First-principles data

PBEsol ΔSCF on HSE06 geometries run on SiO2 on the basal planes of 4H-SiC, Si atom (bonded to 1 H at 1.46 Å and 3 C at 1.87 to 1.92 Å; bonded to the added H; 0.8 Å into the 4H-SiC from the interface at the Si face (0001) of 4H-SiC) at an O vacancy with added 2 H (charge 0; 1.0 Å into the amorphous SiO2 from the interface at the Si face (0001) of 4H-SiC) in a stack (remark: atoms' shifts narrowly missed their lab check; one small model of the interface; the frozen core made Si's shifts 12% too large in test molecules) finished: core-level Si 2p binding-energy shift (relative to the same atom without the defect) = -0.78 eV, initial-state part of the Si 2p shift (relative to the same atom without the defect) = -0.61 eV, final-state (screening) part of the Si 2p shift (relative to the same atom without the defect) = -0.17 eV